Simulation summary

compound  space group  case  method  remark  result
Ag5AuTe8  I-4  C_i⁰, 28 atoms per supercell, pure elements as reference  PBEsol  -  ΔEf 3.60 eV
AlBiS2  P2/c  -  HSE06  -  computed bandgap energy 0.00 eV
CuAg3Hg2Si2S8  P1  -  HSE06  -  average distance from Ag to its 4 nearest neighbors 2.553 Å
AlGaGe2Mn2  Imma  -  LDA  doubtful: it includes the strain energy of another functional's geometry  alloy formation enthalpy from the P4/nmm parent compounds MnGaGe and MnAlGe -15.36 meV/atom
Bi3Te2S  P-3m1  Se substituting for Te (6-fold site), 6.25% Se  B3PW91  doubtful  computed largest gap near EF 0.385 eV; computed highest occupied to lowest unoccupied eigenvalue gap 0.385 eV
MoW  P4/nmm  -  r2SCAN  -  a 4.469 Å; c 6.318 Å; mass per unit volume 14.72 g/cm^3; mean NN distance 2.734 Å; minimum nearest-neighbour distance 2.732 Å
GeMg2O6Si  Cc  -  r2SCAN  -  mh* (harmonic average over directions) 2.362 mₑ
Ba2O6ScZr  Fm-3m  Ba_i⁰, calculated in a cell of 30 atoms  r2SCAN  -  near-Fermi-level density of states (DOS, window half-width ≈ 0.4 eV) 0.576 states/eV per atom
Ag2Cr2S6Sb  C2/m  -  PBEsol  -  bulk modulus B 56 GPa
(100)-oriented FeZr3 surface  Cmcm  4.9-Å-thick slab  HSE06  -  magnetic moment per atom 0.19 μ_B/atom
(101)-oriented Ni2Ti3W surface  P4/mmm  11.7-Å-thick slab  PBEsol  -  near-Fermi-level density of states (DOS, window half-width ≈ 0.2 eV) 1.228 states/eV per atom
In3Se  R-3m  (10-10) surface, 5.7 Å film  r²SCAN+D3(BJ)  doubtful  E_vac − EF 3.93 eV